Computed values

Within GGA-PBEsol, Fe2CoPt2Ir3 [Pmm2] (-3% biaxial strain in the (010) plane) is found to have a unit-cell parameter a of 3.599 angstrom, a b lattice parameter of 3.917 angstrom, a cell parameter along the c axis of 7.299 angstrom, a volumetric mass density of 18.36 g/cm3, a mean NN distance of 2.534 angstrom and a d<sub>min</sub>(Fe–first shell) of 2.514 angstrom. Within PBE+U, MgPb3V2O9 [Cm] is found to have a unit-cell parameter a of 5.539 angstrom, a b lattice parameter of 16.05 angstrom, a cell parameter along the c axis of 5.253 angstrom and a lattice angle β of the conventional cell of 94.90 °. SrTiO<sub>3</sub> [R3m] was studied in GGA-PBEsol, where its unit-cell parameter a equals 5.511 angstrom, its cell parameter along the c axis equals 6.755 angstrom, its volumetric mass density equals 5.144 g/cm3 and its mean NN distance equals 2.070 angstrom. Experiment gives SrTiO3 (Pm-3m) a density of 5110 kg/m³ (298 K). BaFe2P2O8 [P-1] (+2.4% uniaxial strain along [010]) was studied in r²SCAN, where its unit-cell parameter a equals 4.794 angstrom, its b lattice parameter equals 4.913 angstrom, its cell parameter along the c axis equals 8.353 angstrom, its volumetric mass density equals 4.575 g/cm3, its mean NN distance equals 1.717 angstrom and its d<sub>min</sub>(Ba–first shell) equals 2.826 angstrom. SmSbTe [P4/nmm] was studied in GGA-PBE, where its unit-cell parameter a equals 4.389 angstrom, its cell parameter along the c axis equals 9.436 angstrom, its volumetric mass density equals 7.304 g/cm3, its mean NN distance equals 3.160 angstrom, its d<sub>min</sub>(Sm–first shell) equals 3.189 angstrom and its first-shell Sm bond distance (max.) equals 3.470 angstrom. Ga<sub>4</sub>Sb<sub>3</sub>Bi [P-4m2] was studied in GGA-PBE, where its unit-cell parameter a equals 4.440 angstrom, its cell parameter along the c axis equals 12.50 angstrom, its volumetric mass density equals 5.751 g/cm3, its mean NN distance equals 2.708 angstrom and its shortest interatomic distance involving Bi equals 2.756 angstrom. Within rVV10, TiMoS2Se2 [P3m1] (+3% biaxial strain in the (0001) plane) is found to have a unit-cell parameter a of 3.463 angstrom, a cell parameter along the c axis of 12.38 angstrom, a volumetric mass density of 4.724 g/cm3, a mean NN distance of 2.516 angstrom, a d<sub>min</sub>(S–first shell) of 2.445 angstrom and a first-shell S bond distance (max.) of 2.486 angstrom. Within GGA-PBE, Hf<sub>3</sub>TiN<sub>4</sub> [R-3m] is found to have a unit-cell parameter a of 3.169 angstrom, a cell parameter along the c axis of 30.88 angstrom, a volumetric mass density of 11.86 g/cm3, a mean NN distance of 2.229 angstrom, a d<sub>min</sub>(Hf–first shell) of 2.228 angstrom and a first-shell Hf bond distance (max.) of 2.262 angstrom. InGaAlN3 [Cm] (+1.5% biaxial strain in the (001) plane) was studied in GGA-PBEsol, where its unit-cell parameter a equals 12.30 angstrom, its b lattice parameter equals 3.313 angstrom, its cell parameter along the c axis equals 7.693 angstrom, its volumetric mass density equals 5.578 g/cm3, its mean NN distance equals 1.952 angstrom and its d<sub>min</sub>(N–first shell) equals 1.881 angstrom. Within GGA-PBE, Na<sub>2</sub>CuNbO<sub>4</sub> [P-6m2] (at 3 GPa) is found to have a unit-cell parameter a of 3.470 angstrom, a cell parameter along the c axis of 10.09 angstrom, a volumetric mass density of 4.207 g/cm3, a mean NN distance of 2.020 angstrom, a d<sub>min</sub>(O–first shell) of 1.882 angstrom and a first-shell O bond distance (max.) of 2.003 angstrom. Within GGA-PBE, HoCr<sub>2</sub>Fe<sub>2</sub>Si<sub>2</sub> [Pnnm] is found to have a unit-cell parameter a of 6.555 angstrom, a b lattice parameter of 7.554 angstrom and a cell parameter along the c axis of 3.869 angstrom. NbW<sub>2</sub>CN<sub>2</sub> [Cm] (+0.75% biaxial strain in the (001) plane) was studied in GGA-PBEsol, where its unit-cell parameter a equals 7.623 angstrom, its b lattice parameter equals 2.919 angstrom, its cell parameter along the c axis equals 5.753 angstrom, its volumetric mass density equals 13.30 g/cm3, its mean NN distance equals 2.171 angstrom and its d<sub>min</sub>(W–first shell) equals 2.152 angstrom. Hg<sub>2</sub>CdTe<sub>3</sub> [C2] (-1.2% biaxial strain in the (001) plane) was studied in GGA-PBE, where its unit-cell parameter a equals 7.840 angstrom, its b lattice parameter equals 4.808 angstrom, its cell parameter along the c axis equals 10.59 angstrom, its volumetric mass density equals 7.473 g/cm3, its mean NN distance equals 2.753 angstrom and its d<sub>min</sub>(Hg–first shell) equals 2.733 angstrom. Within GGA-PBEsol, SiO<sub>2</sub> [Ima2] (remark: doubtful) is found to have a unit-cell parameter a of 9.872 angstrom and a b lattice parameter of 8.607 angstrom. Within GGA-PBE, Pt2Al3 [P-3m1] is found to have a unit-cell parameter a of 4.239 angstrom, a cell parameter along the c axis of 5.239 angstrom, a volumetric mass density of 9.597 g/cm3 and a mean NN distance of 2.532 angstrom. Experiment gives it a = 4.209 Å (hexagonal). Experiment gives Pt2Al3 (phase not stated) a density of 9.862 g/cm³ (phase stable below 1794 K, X-ray). TaWS3Te [P3m1] was studied in r²SCAN+rVV10, where its unit-cell parameter a equals 3.341 angstrom, its cell parameter along the c axis equals 12.71 angstrom, its volumetric mass density equals 7.950 g/cm3 and its mean NN distance equals 2.495 angstrom.